Computed values

- diamond (carbon), substitutional Mn, charge 0, spin 1/2, about D2d symmetry, nucleus: Mn with 12 C at 1.76 to 2.57 Å, part of the defect and with the most spin: HSE (remark: transition-metal guests' couplings missed their lab check; the orbital term is left out, and may be large) isotropic part of the manganese-55 hyperfine interaction -26.4 MHz, dipolar part T of the ⁵⁵Mn hyperfine interaction (A∥ = a_iso + 2T) 134 MHz
- wurtzite GaN (space group P63mc), As on N's site next to Mn on Ga's site, charge +1, spin 3/2, about Cs symmetry, nucleus: Mn with 3 N at 1.89 to 1.90 Å and 1 As at 2.28 Å, part of the defect and with the most spin: PBEsol on HSE06 geometries (remark: transition-metal guests' couplings missed their lab check; the orbital term is left out, and may be large) isotropic part of the manganese-55 hyperfine interaction -71.2 MHz, dipolar part T of the ⁵⁵Mn hyperfine interaction (A∥ = a_iso + 2T) -7.56 MHz
- rutile tin dioxide, Sn-site Mn, charge 0, spin 3/2, about D2h symmetry, nucleus: Mn with 6 O at 1.94 to 1.96 Å, part of the defect and with the most spin: DD-PBE0 on HSE06 geometries (remark: transition-metal guests' couplings missed their lab check; the orbital term is left out, and may be large) isotropic part of the manganese-55 hyperfine interaction -129 MHz, dipolar part T of the ⁵⁵Mn hyperfine interaction (A∥ = a_iso + 2T) 5.04 MHz